Simulation summary

| Compound | Symmetry | Functional | Average volume per atom [A^3/atom] |
|---|---|---|---|
| Ca₆MnFe₃O₁₂ | C2 | PBE+U | 12.2 |